Calculated properties

| Crystal | System | Theory | WBI of the Si–Sn bond to the leaving group | IAO atomic charge at the Si centre [e] | net atomic charge of the leaving Sn from IAO population analysis [e] |
|---|---|---|---|---|---|
| second transition state (TS2) on the pathway in which HF2⁻ attacks SiH2(OH)-SnH3 (a cluster representing SiGeSn) in water and breaks its Si–Sn bond | 3 further explicit waters, etchant at 1 mol/L, associative path; at this point: Si-Sn breaks | ωB97M-V/SMD//B3LYP-D4 | 0.51 | 1.22 | 0.04 |